Calculated properties

At the PBEsol+D3(BJ) level, As2CdIn2P2Sn (space group No. 42) shows an energy of mixing from CdIn2SnAs4 and CdIn2SnP4 in the I-42m structure of 4.503 meV/atom.